{"compound": "arsenic tritelluride", "space_group": "P-1", "system": "substitutional Si on the As site, 1/18 substitution", "method": "LDA", "substitution energy E_sub [eV]": 0.33}